Simulation summary

| crystal | symmetry | system | theory | average lattice thermal conductivity at 300 K (BTE, r2SCAN) with the atomic mass of one element changed [W/mK] | lattice thermal conductivity along the most conductive direction at 300 K (BTE, r2SCAN, atomic mass of one element changed) [W/mK] | lowest directional κL at 300 K (r2SCAN, phonon BTE, mass of one element altered) [W/mK] | ratio of maximum to minimum directional lattice thermal conductivity at 300 K from the Boltzmann transport equation with r2SCAN and an altered atomic mass for one element | r2SCAN BTE isotope-pure κph at T = 300 K, averaged over directions, with one element assigned a different mass [W/mK] | r²SCAN BTE mode-averaged phonon linewidth normalized by frequency at 300 K with mass substitution on one element [%] |
|---|---|---|---|---|---|---|---|---|---|
| orthorhombic cesium cadmium telluride (Cs2Cd3Te4) | Ibam, no. 72 | temperature: 300, mass of: Cs, mass: 39.0 | Boltzmann equation in r2SCAN+rVV10, with Cs's mass set to 39 | 0.62 | 0.72 | 0.48 | 1.52 | 0.62 | 4.10 |
| monoclinic scandium hafnium sulfide (Sc2HfS5) | C2/m, no. 12 | temperature: 300, mass of: Sc, mass: 175.0 | Boltzmann equation in r2SCAN+rVV10, with Sc's mass set to 175 | 5.71 | 8.26 | 2.66 | 3.11 | 5.73 | 2.00 |